{"compound": "(101) surface of α-cristobalite SiO₂ with 4.9 Q³ silanols/nm²", "system": "band of the bend of CH bonded to two C and Ru (the 2nd highest in wavenumber of 5 such; one mode per cell) at the reacting site after the step O-H* + RuCp2 → O-Ru(C5H5)* + CpH, supercell cross-section 1.6 nm²", "method": "r2SCAN+rVV10", "remark": "not checked against measurements; the product may have lower forms", "infrared band strength per cell for out-of-plane polarisation [km/mol]": 0.0}
{"compound": "otherwise H-passivated (110) surface of Si", "system": "band of the antisymmetric Si-H stretch of SiH2 bonded to Cl and Si (one mode per cell) at the reacting site after the step SiH2Cl2(g) → SiH2Cl* + Cl* (at two bonded surface atoms (bare Si and bare Si)), supercell cross-section 1.3 nm²", "method": "r2SCAN+rVV10", "remark": "not checked against measurements; this method's intensities are noisy on Si and Ge, and weak ones by twofold or more; the product may have lower forms", "infrared band strength per cell for out-of-plane polarisation [km/mol]": 0.7}